crystal & system & method & density of electronic states g(E) within roughly 0.2 eV on either side of the Fermi level [states/eV per atom] \\
\hline
Hf5AlPb2 & thin (101)-oriented layer, ~7 Å thick, outermost Pb replaced by Sn & TM & 0.908 \\